Computed values

crystal & symmetry & method & volume [Å³ per atom] \\
\hline
SnGeS$_4$ & Cmmm, orthorhombic & PBEsol & 21.3 \\